Ca on top of AlP(110) by r²SCAN -> interface energy E_int -1.96 J/m2
PdSi on top of SiGe(110) by r²SCAN -> interface energy E_int 1.00 J/m2
CaSi on top of Si(100) by r²SCAN -> interface energy E_int 0.583 J/m2
Bi on top of InAlP2(001) by r²SCAN -> interface energy E_int 0.587 J/m2
PtGe on top of GaP(110) by r²SCAN -> interface energy E_int 0.666 J/m2
Ir on top of ZnTe(001) by r²SCAN -> interface energy E_int 1.23 J/m2
Dy on top of AlP(110) by r²SCAN -> interface energy E_int -2.36 J/m2
PtGe2 on top of CdZnTe2(110) by r²SCAN -> interface energy E_int 0.809 J/m2